{"compound": "hydroxylated α-Al2O3(0001), with 5.1 terminal OH and 5.1 bridging OH per nm²", "system": "O atom (bonded to C, and to Al of the surface) of intact adsorbed acetic acid, coverage 0.73 per nm²", "method": "HSE06 ΔSCF on r2SCAN+rVV10 geometries", "remark": "a bond of the surface opens", "O 1s binding energy (referenced to the vacuum level of the adsorbate-free surface, calibrated to one measured line) [eV]": 539.38, "oxygen 1s core-electron binding energy shift (ΔCEBE) from the same level in the substrate [eV]": 2.89}